Calculated properties

Ga₅PAs₂Sb₂(010) surface [Cm, no. 8], 4.1 Å thick
functional: r2SCAN
conduction band minimum below the vacuum level: 3.70 eV

IrNiSi [P4/nmm, no. 129]
functional: r2SCAN+rVV10
near-Fermi-level density of states (DOS, window half-width ≈ 0.2 eV): 0.772 states/eV per atom